Calculated properties

DFT (PBEsol) predicts that AlNb6W (space group Pm-3, no. 200) has a formation enthalpy of -0.12 eV per atom.